According to r2SCAN, a (100)-oriented Fe5Pt surface in Cmmm, #65 has a surface energy of 2.4 J/m2.

At the r2SCAN level, a (001)-oriented Ba4Nb3O10 surface in I4/mmm, #139 shows a surface energy of 0.5 J/m2.

According to r²SCAN+rVV10, a (150)-oriented β-tungsten monoboride surface in Cmcm, #63 has a surface energy of 3.2 J/m2.

At the r²SCAN+rVV10 level, the (110) surface of Y3AlSe6 in Cmc21 shows a surface energy of 0.7 J/m2.

According to r²SCAN+rVV10, a (100)-oriented Ga2AlN3 surface in Cmc2_1, #36 has a surface energy of 2.2 J/m2.

At the r2SCAN level, the (010) surface of Nb2Pd in Fmmm shows a surface energy of 2.3 J/m2.

According to r²SCAN+rVV10, a (310)-oriented Ag5Te4 surface in I4/m, #87 has a surface energy of 0.4 J/m2.

According to r2SCAN, a (001)-oriented Zr3Mn4Ge4 surface in Immm, #71 has a surface energy of 1.8 J/m2.

At the r²SCAN+rVV10 level, a (112)-oriented PdInSn2 surface in P4/mmm, #123 (remark: perhaps lowered by a distortion) shows a surface energy of 0.1 J/m2.

According to r2SCAN, a (0001)-oriented Ta2BS surface in P6_3/mmc, #194 has a surface energy of 1.3 J/m2.

According to r2SCAN, a (10-13)-oriented CoCu3Al6 surface in P3m1, #156 (spin polarisation off) has a surface energy of 1.6 J/m2.

At the r2SCAN level, the (113) surface of V6AlGe in P4/mmm shows a surface energy of 2.3 J/m2.

According to r2SCAN, a (010)-oriented V5B6 surface in Cmmm, #65 has a surface energy of 3.9 J/m2.

At the r2SCAN level, a (10-13)-oriented TbCdSn surface in P6_3/mmc, #194 shows a surface energy of 1.0 J/m2.

According to PBEsol, a (150)-oriented RuBe4 surface in Cmcm, #63 has a surface energy of 2.3 J/m2.

At the r2SCAN level, a (331)-oriented pyrochlore iridate Y2Ir2O7 surface shows a surface energy of 1.7 J/m2.